Task: estimate the rev-vdW-DF2 result for the reaction Ru(C6H6)(chd)(g) + 24 N2O(g) → Ru(s) + 12 CO2(g) + 7 H2(g) + 24 N2(g) (chd: 1,3-cyclohexadiene) (remark: this method missed its lab check, putting depositions too far uphill).
Answer: ΔE$_{el}$ for the reaction -54.81 eV, reaction free energy ΔG(T = 200 °C, p$_i$ = 1 bar for each gas) -69.24 eV, reaction free energy ΔG(T = 300 °C, p$_i$ = 1 bar for each gas) -71.77 eV and reaction free energy ΔG(T = 400 °C, p$_i$ = 1 bar for each gas) -74.37 eV